Calculated properties

Co2Si (cobalt silicide) [Pnma, orthorhombic], interstitial C / r²SCAN / binding energy of a single interstitial C atom -1.79 eV / relaxation volume Ω_rel of an interstitial carbon atom 8.1 Å³ / change in the cell's net magnetic moment due to a single carbon interstitial -1.39 Bohr magnetons
Ag2CdSe2SnTe2 [C2, monoclinic] / HSE / valence band complexity factor Nv*K* from HSE06 0.8 / HSE06 hole effective mass along the lightest direction 0.53 m_0 / HSE06-calculated hole mass mh along the highest-mass direction 0.75 m_0 / HSE06 minimum direct VB1–VB2 splitting near the VBM 0.06 eV / assured HSE06 complexity factor for holes 0.8 / assured hole density-of-states effective mass (HSE06) 0.53 m_0
intermetallic HfBi [P4/nmm, tetragonal], scheme: MBD-FI, parts: layers / HSE06+TS (on r2SCAN+rVV10's structures) / interlayer binding energy at the HSE06+TS level 56.0 meV/Å²
Ba2SrPd [Pnma], (031) surface / r²SCAN / E_surf 0.3 J/m2
Sr2ZnS3 (strontium zinc sulfide) [Pnma, orthorhombic], substitutional Na on the Zn site / r2SCAN, against HSE06's band edges / acceptor ionization energy ΔEA from the valence band edge 0.55 eV / depth of the defect's deepest level from the nearer band edge 0.55 eV
Ag3P6Si3Sn2 [I-43m, cubic], neutral Ag monovacancy / r²SCAN / change in net magnetic moment per vacancy 0.00 Bohr magnetons
CsCl-type BeFe, spin polarization neglected / r²SCAN / V/N 9 Å^3/atom
Cr8MgO48Sc7Te8 [P-1, triclinic] / r2SCAN+U (remark: the magnetic order is undecided) / magnetic moment 0.2 μB per atom
BBa3O3P [P6_3/mmc, hexagonal] / G0W0@r2SCAN (with r2SCAN's spin-orbit coupling added) / calculated lowest direct G₀W₀ quasiparticle gap including SOC 3.04 eV / calculated Eg,dir − Eg (G0W0+SOC) 0.15 eV
cubic BaO3Sn [Pm-3m, cubic], neutral Sn monovacancy / r²SCAN / change in net magnetic moment per vacancy 0.00 Bohr magnetons
Ti6PdGaN2 (titanium palladium gallium nitride) [Fm-3m, cubic] / r²SCAN / ΔEf -1.1 eV atom⁻¹
intermetallic Ag4ZnGa(110) slab [Pnma, orthorhombic] / RPBE / E_surf 0.6 J/m2
Na2O2 (sodium oxide) [P-62m, hexagonal] / HSE / calculated band gap 4.0 eV
TiV2N (titanium vanadium nitride) [C222_1, orthorhombic], (010) slab / the study of a molecule's splitting in DFT (r2SCAN, on a path from the gas that only a learned potential relaxed) (remark: on the V2N side of (010)) / energy barrier for dissociating gaseous H2 on the surface (r²SCAN) 0 eV
Al15Ge16O48W [P312, trigonal] / r²SCAN (remark: the magnetic order is undecided) / largest local moment 1.34 Bohr magnetons / μ_0M_s 0.04 T / energy of the lowest non-ferromagnetic order relative to the ferromagnetic state 0.0 meV per magnetic atom
MgAl2S4 (magnesium aluminum sulfide) [R-3m, rhombohedral] / r²SCAN / ρ 2.32 g cm⁻³ / formation energy ΔEcp relative to the most competing phases 29 meV/atom / cohesive energy (E_coh) 4.33 eV atom⁻¹
ordered Cd0.75Zn0.25Te [I-42m, tetragonal] / r2SCAN+rVV10 / contribution of {001} to the surface area of the equilibrium crystal shape (ECS) 1.3 %
AlBiO6Te(11-22) slab [P312, trigonal] / r²SCAN / E_surf 1.0 J/m2
CdHg2O6S [P-1, triclinic] / HSE / calculated band gap 3.1 eV
La2Ir2Si (lanthanum iridium silicide) [C2/c, monoclinic] / DFT-LDA / B0 122 GPa
CsCl-type MgRh / r²SCAN / calculated band gap 0.0 eV
ordered Hg0.2Cd0.8S [R3m, rhombohedral], interstitial N / r2SCAN+rVV10 / binding energy of a single interstitial N atom -3.27 eV / relaxation volume Ω_rel of an interstitial nitrogen atom 8.4 Å³ / change in the cell's net magnetic moment due to a single nitrogen interstitial 1 Bohr magnetons
Ca2Ni3O8 [C2/m], face: (1 0 0) / a learned potential, on slabs that it relaxed and DFT didn't / area-weighted surface energy of the Wulff shape (MLIP-relaxed slabs, no DFT relaxation) 1.29 J/m2 / area fraction of the dominant facet family in the Wulff shape (MLIP-relaxed slabs, no DFT relaxation) 32 % / equilibrium morphology flatness from MLFF-optimised slabs without DFT re-optimisation 1.03 / elongation of the Wulff construction from slabs optimized with a machine learning interatomic potential but not with DFT 1.21 / sphericity of the equilibrium crystal shape from slabs relaxed with a machine-learning potential rather than DFT 0.93 / Wulff area fraction of {100} from slabs relaxed with a machine-learned potential and not with DFT 7 %
Ba3Hf2O7 (barium hafnium oxide) [I4/mmm, tetragonal] / HSE / min[E_CB2(k) − E_CB1(k)] for k near the CBM (HSE06, up to 5 eV) 0.04 eV